4H-SiC, Ge_{Si}-C_{Si} pair, 4H polytype, charge 0, on the Si site with 4 C at 1.89 to 1.90 Å and the Si site with 4 C at 1.88 to 1.89 Å, atom: Ge with 4 C at 1.94 to 2.00 Å, part of the defect; HSE06 ΔSCF on r2SCAN geometries (remark: such values missed their lab check); core-level Ge 2p binding-energy shift (relative to Ge on Si's site at charge 0): -0.03 eV
Pd segregant at the Ti-terminated Ru(0001)/TiN(111) coincidence interface, A = 1.01 nm² per solute, coincidence lattice of 16:13 surface meshes, azimuthal rotation 13.9°, TiN strained by 0.3% and 0.3%; DFT (r2SCAN) (remark: not checked against measurements; an idealized interface, with no sites tried inside the TiN); segregation energy from a substitutional site in bulk Ru (negative if bound) (most stable site): -0.61 eV
amorphous indium-gallium oxide (1:1 In:Ga), O atom (bonded to 2 In and 2 Ga; 2.85 Å from the defect) at an O vacancy (charge 0; the missing O was bonded to 3 In and 1 Ga; nearest metals Ga at 1.5 Å, In at 2.0 Å, In at 2.4 Å, In at 2.5 Å and Ga at 3.5 Å); DFT (r2SCAN) (remark: such values missed their lab check; a learned potential made the glass); quadrupole coupling C_Q of ¹⁷O: -3.18 MHz; field-gradient asymmetry η: 0.56
zircon-type ZrSiO4, H_{i}-F_{O} pair, charge +1, spin 1/2, about C1 symmetry, nucleus: O with 1 Si at 1.61 Å and 2 Zr at 2.12 to 2.20 Å, 2.12 Å from the atom with the most spin; hybrid DFT (HSE06) (remark: this charge is never the stable one); net p spin on the atom (in its PAW sphere): 0.006 electrons
MgO (space group Fm-3m), Al on Mg's site next to Ti on Mg's site, charge 0, spin 3/2, about C2v symmetry, nucleus: O with 1 Al at 1.91 Å, 4 Mg at 2.02 to 2.33 Å and 1 Ti at 2.23 Å, 2.23 Å from the atom with the most spin, mean of 2 alike; r2SCAN on HSE06 geometries (remark: in a test radical the isotropic part was over 25% off the all-electron value); isotropic ¹⁷O hyperfine coupling a: -9.38 MHz; axial ¹⁷O hyperfine coupling b (A∥ = a + 2b): 0.88 MHz
substitutional Fe–Te vacancy complex, with Fe at the Mo site, in freestanding monolayer 2H-MoTe2; r2SCAN+rVV10 + SOC (remark: such values missed their lab check); transition level above valence band (-1/-2): 1.39 eV; transition level below conduction band (-1/-2): -0.35 eV; transition level relative to the vacuum level (-1/-2): -3.56 eV
amorphous InGaZnO_x (In/Ga/Zn molar ratio 1/4/1), O atom (neighbours Ga at 1.91 Å (which has 5 O), In at 2.06 Å (5 O), In at 2.15 Å (5 O); 3.54 Å from the defect) at an O vacancy (charge 0; the missing O was bonded to 1 In, 2 Ga and 1 Zn; nearest metals Ga at 1.5 Å, Zn at 1.8 Å, In at 2.3 Å, Ga at 2.8 Å and Zn at 3.1 Å); DFT (r2SCAN) (remark: not checked against measurements; a learned potential made the glass; with the core hole its sign may differ); initial-state O 1s binding-energy shift (relative to its element's mean in the defect-free film): -1.03 eV; initial-state O 1s binding-energy shift (relative to the same atom without the defect): -0.54 eV
W-doped Σ5 (001) twist grain boundary of fcc Ir, GB solute coverage = 1.35 atoms nm⁻²; RPBE (remark: the same calculation in r2SCAN missed its lab check); segregation energy from its most stable site in bulk Ir (negative if bound) (most stable site): -0.19 eV
bare tetragonal W2N(001), of the β-Mo2N type, ordered monolayer of the amine C4H11N (R-NH2 → RNH2*, R = butyl), 3.64 molecules per nm², 2 per cell; rev-vdW-DF2 (remark: this kind of calculation missed its lab check; such tilts were far too large); mean tilt of the tails from the surface normal: 50.5 degrees
fluorinated ZnO(10-10) (wurtzite) with F at 11.9 per nm², Cl atom (bonded to 2 Zn of the surface) of reacted HCl (split into Cl (on Zn) and H (on O)), surface coverage 0.75 nm⁻²; HSE06 ΔSCF on r2SCAN+rVV10 geometries (remark: not checked against measurements; the surface is metastable, as it has a lower form; other products may be lower); core-level Cl 2p3/2 binding-energy shift (relative to Cl bonded to H in gaseous HCl): -1.55 eV
Ga2O3 with an amorphous structure, O atom (of a hydroxyl; neighbours Ga at 1.87 Å (which has 4 O), Ga at 2.22 Å (5 O); H at 0.969 Å; 0.97 Å from the defect) at interstitial H (charge +1; as a hydroxyl; nearest metals Ga at 2.4 Å, Ga at 2.7 Å, Ga at 3.1 Å, Ga at 3.3 Å and Ga at 3.3 Å), broadening of 1 eV, energy axis shifted so the ZnO peak matches experiment; LAK with a full core hole on r2SCAN geometries (remark: such values missed their lab check; a learned potential made the glass); onset of the O K-edge absorption (where the cross-section reaches 0.25 Mb): 533.02 eV; centroid of the O K-edge absorption (over 528 to 548 eV): 539.11 eV; peak energy of the O K-edge absorption (1st of 4 peaks): 535.3 eV; peak energy of the O K-edge absorption (2nd of 4 peaks): 538.6 eV; peak energy of the O K-edge absorption (3rd of 4 peaks): 540.5 eV; peak energy of the O K-edge absorption (4th of 4 peaks): 545.6 eV
H-saturated diamond(111) surface with each top C bearing one H, etch step (*C)2CH2 + H(g) → (*C)CH3 + *C• (H• breaking the C-C back bond; once the site has reacted with 1 H2), 0.88 nm² slab cell; r2SCAN+rVV10; C-H distance at the transition state (a bond that the reaction forms): 1.56 Å; C-C distance at the transition state (a bond that the reaction breaks): 1.89 Å; lower bound on the transition state's imaginary frequency: 1258 cm-1
monoclinic ZrO2 (space group P21/c), N_{O} center, O site type: 3 × Zr at mean 2.09 Å, spin polarization 0 μB at q = +5 and 1 μB at q = +4; DD-r2SCAN (remark: it has rearranged away from the named sites; such barriers missed their lab check, and real ones can be far lower); Marcus capture barrier (electron capture at charge +5): 2.19 eV
wurtzite AlN, Sc_{Al}-Li_{Al} pair, charge +1, spin 3/2, about Cs symmetry, nucleus: Li with 4 N at 1.99 to 2.11 Å, part of the defect, 2.11 Å from the atom with the most spin; PBEsol on HSE06 geometries; isotropic ⁷Li hyperfine coupling a: -3.44 MHz; axial ⁷Li hyperfine coupling b (A∥ = a + 2b): -0.73 MHz; quadrupole coupling eQVzz/h of ⁷Li: 0.05 MHz; net spin on the atom (in its Voronoi cell): 0.098 electrons
aqueous conversion of [Zr(OH)4(H2O)2] and C5H2F6O2 into [Zr(C5HF6O2)(OH)3(H2O)] with elimination of 2 H2O, ligand, in any protonation state: hexafluoroacetylacetonate; r2SCAN-D4/SMD//B3LYP-D4 with 12 explicit outer waters (remark: not checked against measurements, and ωB97M-V/SMD's mean absolute error on binding constants is 2.5 log units); log10 of the equilibrium constant at 25 °C: 10.1
amorphous In-Ga-Zn oxide (In:Ga:Zn = 2:3:1), O atom (bonded to 2 In and 1 Ga; 2.40 Å from the defect) at an O vacancy holding two H (charge 0; as two H on metals; the missing O was bonded to 2 In and 2 Ga; nearest metals Ga at 2.2 Å, In at 2.3 Å, In at 2.4 Å, Ga at 2.5 Å and In at 3.4 Å); HSE06 on r2SCAN geometries (remark: such values missed their lab check; a learned potential made the glass); quadrupole coupling C_Q of ¹⁷O: 6.03 MHz
I/ZrN(100) with 4.8 I atoms nm⁻² adsorbed on the originally clean surface, reaction I(g) → I(surface), 0.84 nm² slab cell; rev-vdW-DF2//r2SCAN+rVV10 (remark: not checked against measurements); mean reaction energy (from zero up to this coverage): -3.29 eV
(101)-oriented alpha-cristobalite SiO2 with 4.9 Q3 Si-OH surface sites per nm², band of the antisymmetric C-H stretch of CH3 bonded to N (the 2nd highest in wavenumber of 3 such; 3 modes per cell) at the reacting site after the step Hf-O-H* + SiH(NMe2)3 → Hf-O-SiH(NMe2)2* + HNMe2 (earlier: HfCl4 binds at O-H and loses Cl as HCl, then H2O replaces the grafted group's Cl with OH, releasing HCl (three times)), 1.6 nm² per periodic cell; rev-vdW-DF2 (remark: not checked against measurements; the product may have lower forms); infrared intensity (per cell, field normal to the surface): 13 km/mol
amorphous ZrF4 model, reaction Zr* + 4 F* + 4 SiBr4(g) → Zr vacancy + ZrBr4(g) + 4 SiFBr3(g) at a top Zr atom (originally bonded to 6 F), 1.39 nm² slab cell; HSE06-D3(BJ)//r2SCAN+rVV10 (remark: r2SCAN+rVV10 missed its lab check on which materials etch; one site of one small amorphous model); overall reaction energy per atom removed: 1.52 eV
pristine free-standing h-BN monolayer with one Si atom on its surface; r2SCAN+rVV10 (remark: r2SCAN+rVV10 missed the one such barrier measured; bonds of the sheet break open); energy relative to the free atom (at the transition state for passing through): 4.72 eV
ZB GaAs, H_{i}-N_{As} pair, net magnetization 1 μB (q = 0), 0 μB (q = -1), metastable geometry for q = -1; HSE06 + one-dimensional multiphonon theory (remark: from an extrapolated curve; other routes probably dominate; such values missed their lab check badly, and real capture can be far faster); direct multiphonon capture cross-section at 300 K (hole capture at charge -1): 1.1e-24 cm²; direct multiphonon capture cross-section at 450 K (hole capture at charge -1): 4.1e-22 cm²; direct multiphonon capture coefficient at 300 K (hole capture at charge -1): 1.6e-17 cm³/s
pristine tungsten (110) substrate, C atom (in C2H6Ga; bonded to 3 H and Ga, and to W of the surface) of the adsorbed product of the step GaMe3 → GaMe2* + Me*, surface coverage 0.88 nm⁻²; r2SCAN on r2SCAN+rVV10 geometries (remark: the product may have lower forms); Bader charge of C (ground state): -0.54 e; Bader charge of C (with the core hole, counting its charge): -1.25 e; adsorbate's gain of Bader electrons with the core hole (which overstates the charge transfer): 0.62
TiB2 (space group P6/mmm), Os_{B} center; PBEsol on r2SCAN geometries (remark: not checked against measurements; may not be converged with the cell's size); solution energy (against bulk Os and bulk B): 8.46 eV
the reaction Cu(Cp)* → Cu(cyclo[CCHCHCHCH])* + H* on Al/Cu-terminated θ-CuAl2(101); optB88-vdW//rev-vdW-DF2 (remark: this method puts whole depositions too far uphill); reaction energy (each species adsorbed separately): 0.52 eV
diffusion of the pair of substitutional As and a vacancy on Si sites along the Σ3 (111)[1-10] symmetric tilt grain boundary in diamond-cubic Si, q = 0 e; DD-PBE0 (remark: not checked against measurements); segregation energy from the same defect in bulk Si (negative if bound): -0.12 eV
rutile SnO2, N_{O}-In_{Sn} pair, charge +3, spin 1/2, about C1 symmetry, nucleus: O with 1 N at 1.34 Å and 2 Sn at 2.16 to 2.35 Å, 1.34 Å from the atom with the most spin; r2SCAN on HSE06 geometries; quadrupole coupling eQVzz/h of ¹⁷O: -11.2 MHz; net spin on the atom (in its Voronoi cell): 0.204 electrons
stepped Cu(100) surface with a single In adatom at a close-packed step; transition-state theory on RPBE with r2SCAN+rVV10's prefactor (remark: the same calculation in r2SCAN+rVV10 missed its lab check on barriers); rate per path of hopping on the terrace (25 °C): 1.8e+09 s⁻¹; rate per path of hopping on the terrace (100 °C): 7.5e+09 s⁻¹; rate per path of hopping on the terrace (250 °C): 3.8e+10 s⁻¹; rate per path of hopping on the terrace (400 °C): 9.2e+10 s⁻¹
zinc and tungsten co-doped o-Hf0.5Zr0.5O2 (Pbcn), dopant contents 3.12% Zn and 3.12% W of cation sites, fully relaxed Hf15Zr15ZnWO64 supercell, one special quasi-random structure; r2SCAN+rVV10; effective coordination number of Zn: 5.5; mean bond length of Zn: 2.103 Å; effective coordination number of Hf: 5.7; mean bond length of Hf: 2.076 Å; effective coordination number of Zr: 5.7; mean bond length of Zr: 2.094 Å
rearranged form of amorphous HfO2 with F, recoil ejection of HfF4 from the surface, kick along the outward normal to the group HfF4 as a whole with ligands that it shared with its neighbours, which has 2 Hf-O and 3 F-Hf bonds to the surface and whose Hf lies 1.90 Å below the highest atom, 1.19 nm² cell at 0 K, one trajectory after a recoil of 11.81 eV; r2SCAN molecular dynamics (remark: may be off, as the trajectory didn't conserve energy well; a learned potential made the glass); gain in potential energy (at 20.04 fs): 2.23 eV; gain in potential energy (at 38.04 fs): 3.98 eV; gain in potential energy (at 65.04 fs): 6.40 eV; gain in potential energy (at 100.95 fs): 7.71 eV; gain in potential energy (at 150.57 fs): 8.56 eV; gain in potential energy (at 220.09 fs): 8.85 eV
one Co adatom at the A step of Ag(111), the step with a square microfacet; transition-state theory on RPBE with r2SCAN+rVV10's prefactor (remark: the same calculation in r2SCAN+rVV10 missed its lab check on barriers; only a scale, as the barrier is under 3 kT); rate per path of hopping on the terrace (25 °C): 2.3e+11 s⁻¹; rate per path of hopping on the terrace (100 °C): 3.6e+11 s⁻¹; rate per path of hopping on the terrace (250 °C): 5.9e+11 s⁻¹; rate per path of hopping on the terrace (400 °C): 7.9e+11 s⁻¹
HF + Si(NH2)(SiH3)2(NHSiH3) reaction yielding SiH3(NH2) + SiF(NH2)(SiH3)2 in water, 1 mol dm⁻³ in pure water, undissociated forms, no explicit solvent; ωB97M-V/C-PCM//B3LYP-D4 (remark: checked against only a few measurements); Gibbs energy of reaction at 25 °C: -76.7 kJ/mol
hydrolytic cleavage of the germanium–silicon bond of the SiGe model compound Ge(SiH3)(OH)2-SiH3 by H2O in an aqueous medium, direct mechanism in pure water, no adduct, 6 extra explicit H2O; ωB97M-V/C-PCM//B3LYP-D4 (remark: this method missed its lab check; the change with temperature is unreliable; ωB97M-V's barriers for Ge and SiGe are far above those from measured etch rates); log10 of the Eyring rate per bond in s⁻¹ (80 °C, in pure water): -12.0; log10 of the Eyring rate per bond in s⁻¹ (160 °C, in pure water): -9.3